Computed values

* NbPd2 (Immm, #71): HSE03 near-Fermi-level density of states (DOS, window half-width ≈ 0.2 eV) 0.518 states/eV per atom, mean Fermi velocity ⟨vF⟩ 6.362 10⁵ m/s
* SrCd3O4 (Pm-3m, #221): WC near-Fermi-level density of states (DOS, window half-width ≈ 0.2 eV) 0.149 states/eV per atom